First-principles data

| Crystal | Symmetry | Case | Method | Remark | Result |
|---|---|---|---|---|---|
| wurtzite GaN | P63mc | Sn on Ga's site next to interstitial H, charge 0, Cs symmetry, local vibrational mode: the highest of 3, mainly a stretch of Sn-H | HSE06 at r2SCAN's lattice | - | vibrational wavenumber in the harmonic approximation using a cell with 72 sites and a single k point 1711 cm-1 |
| SiHCl(ads) → SiH(ads) + Cl(ads) on Si-terminated TaSi2(10-12) | - | - | harmonic transition-state theory on rev-vdW-DF2 | this method missed its lab check on barriers | log₁₀ of the forward rate constant k_f (s⁻¹) at 200 °C 5.8; log₁₀ of the forward rate constant k_f (s⁻¹) at 300 °C 7.1; log₁₀ of the forward rate constant k_f (s⁻¹) at 400 °C 8.0; log10(k_rev/s⁻¹) at 300 °C, per site at unit coverages 3.9 |
| pair of neutral Cl and Cu atoms in vacuum | - | lowest electronic state found, head-on collision, by centre-of-mass energy | scalar-relativistic MP2 | not checked against measurements | r_min at 1000 eV 0.4912 Å; r_min at 3000 eV 0.3276 Å |
| rock salt GaN with Zn on 2.08% of the cation sites and O on 2.08% of the anion sites | - | stress-free, one quasi-random Ga47ZnN47O cell | HSE06 on r2SCAN+rVV10 geometries | the same calculation in r2SCAN+rVV10 missed its lab check | ΔE vs. wurtzite (B4) 934.2 meV per formula unit |
| amorphous indium gallium zinc oxide with an atomic ratio of In:Ga:Zn = 10:1:1 | - | In atom (neighbours O at 2.06, 2.09, 2.12, 2.15 and 2.17 Å; nearest metal In at 3.23 Å; 3.88 Å from the defect) at interstitial H (charge +1; as a hydroxyl; nearest metals Ga at 2.4 Å, In at 2.6 Å, In at 2.9 Å, In at 3.1 Å and In at 3.3 Å) | LAK on r2SCAN geometries | such values missed their lab check, which had only other elements; a learned potential made the glass; includes a lasting rearrangement of the glass | ¹¹⁵In C_Q 193 MHz; quadrupolar asymmetry 0.43 |
| tetragonal (P42/nmc) Hf0.5Zr0.5O2 with Gd on 12.5% of the cation sites, Ge on 6.25% of the cation sites and compensating vacancies on 3.12% of the O sites | - | stress-free, one quasi-random Hf13Zr13Gd4Ge2O62 cell | r2SCAN+rVV10 | not checked against measurements; the tetragonal cell is distorted, and is tetragonal only on average | bulk modulus (Voigt–Reuss–Hill average) 166 GPa; Hill shear modulus, G_H 47 GPa |
| β-silicon nitride | P6_3/m | C at the Si position next to P at the Si position (C(Si)–P(Si)), charge -1, C1 symmetry | DFT (r2SCAN) | - | shortest P–N bond length at the defect 1.536 Å; mean separation of the defect's carbon atom from 3 neighbouring nitrogen atoms 1.518 Å; total magnetic moment (spin contribution) 0 μ_B |
| the gas-phase dissociative electron attachment e⁻ + CoCp(CO)(PH3) → CoCp(CO)⁻ + PH3 | - | - | PBE0-D3(BJ)//ωB97X-D3(BJ) | not checked against measurements; the double hybrid and the other functionals disagree | thermochemical reaction threshold ΔE(0 K) 0.01 eV |